Q: What does HISS give for SrSnO3 (strontium stannate) [Cmcm] (uniaxially strained by +1.6% along [100])?
A: The computed VBM–CBM gap is 4.9 eV.
Measurements on unstrained SrSnO3 (perovskite, Pnma) find an optical gap of 4.06 eV.

Q: What does MACE-MPA-0 (machine-learned potential) give for AlGaPbTe4 [P4/nbm]?
A: The E_form is -0.4 eV per atom.